When Zn₂VP₂O₉ [I4cm] is calculated with PBE+U, the ΔHf is -2.4 eV per atom.

We ran PET-MAD-S 1.6 (machine-learned potential) on ordered Ba₀.₅Sr₀.₅Si₂ [P2/m] and found that its ΔHf is -0.4 eV per atom.

We ran rev-vdW-DF2 on Ga2NP [P-3m1] and found that its ΔHf is 0.3 eV per atom.

When SnReS3Se [P3m1] is calculated with MACE-MPA-0 (machine-learned potential) (remark: doubtful: it includes the strain energy of another functional's geometry), the ΔHf is -0.1 eV per atom.

When PbGeCSe [P3m1] is calculated with PBE (remark: doubtful: it includes the strain energy of another functional's geometry), the ΔHf is 0.4 eV per atom.

We ran r²SCAN on PbSbO₃ [Fm3̄m] (remark: doubtful: it includes the strain energy of another functional's geometry) and found that its ΔHf is -1.3 eV per atom.

We ran SevenNet-l3i5 (machine-learned potential) on BaCuPbO4 [I4mm] and found that its ΔHf is -1.2 eV per atom.

When GeHfCSn [R3m] is calculated with rev-vdW-DF2, the ΔHf is 0.2 eV per atom.

When Ca₂Ag₃VO₆ [Fddd] is calculated with PBE+U, the ΔHf is -1.9 eV per atom.

We ran PBE on TiO [Pm3̄m] (remark: doubtful: it includes the strain energy of another functional's geometry) and found that its ΔHf is -2.6 eV per atom. Measurements on TiO (phase not stated) find a formation enthalpy of -519.7 kJ/mol (298 K).

When CoPdNi₂Si₈ [Cm] is calculated with MACE-MPA-0 (machine-learned potential), the ΔHf is -0.3 eV per atom.

We ran LDA on an ultrathin sheet of SnPt₂S₆ (remark: doubtful: it includes the strain energy of another functional's geometry) and found that its ΔHf is -0.5 eV per atom.